Calculated properties

Al₀.₅₆Si₀.₄₄O₁.₃₈N₀.₂₃ glass by DFT-r2SCAN (remark: a learned potential made the glass) => static dielectric constant ε0 6.86